| compound | case | theory | remark | final-state partial charge on O from Bader analysis, including the charge of the core hole [e] | number of electrons gained by the adsorbate on core-hole formation from Bader analysis, which overestimates the charge transfer |
|---|---|---|---|---|---|
| hydroxylated bixbyite In2O3(111) surface with 3.4 bridging OH groups per nm² | O atom (in HO2; bonded to H and O, and to In of the surface) of the adsorbed product of the step OH* + H2O2 → OOH* + H2O, coverage 0.56 per nm² | r2SCAN on r2SCAN+rVV10 geometries | the product may have lower forms; less sure, as electrons probably drifted into a level that the hole pulls down | -0.51 | 0.39 |
| hydroxylated α-Al2O3(0001) (15.3 bridging OH/nm²) | O atom (in C2CoO2; bonded to C; one of 2 alike) of the adsorbed product of the step O-H* + CoCp(CO)2 → O-Co(CO)2* + CpH, coverage 0.73 per nm² | r2SCAN on r2SCAN+rVV10 geometries | the product may have lower forms; less sure, as electrons probably drifted into a level that the hole pulls down | -0.67 | 0.34 |